DFT results

DD-PBE0 on HSE06 geometries predicts that a nitrogen vacancy defect complexed with silicon on the aluminum site in w-aluminum nitride (charge -1, spin 1/2, about Cs symmetry, nucleus: Al with 3 N at 1.93 to 1.95 Å, 2.71 Å from the atom with the most spin, mean of 2 alike) (remark: the sign means little, as η is near 1) has a ²⁷Al CQ of 5.98 MHz.